Computed values

crystal; system; theory; remark; Ga 2p chemical shift in binding energy, referenced to the average of all Ga sites in the defect-free film [eV]
amorphous InGaZnO4; "Ga atom (with a share of the trapped electrons; neighbours O at 1.87, 1.90 and 1.93 Å; nearest metal Zn at 2.62 Å; 1.82 Å from the defect) at an O vacancy (charge 0; the missing O was bonded to 1 Ga and 3 Zn; nearest metals Zn at 1.7 Å, Zn at 1.8 Å, Ga at 1.8 Å, Zn at 2.6 Å and In at 3.4 Å)"; LAK ΔSCF on r2SCAN geometries; "not checked against measurements; a learned potential made the glass"; -0.24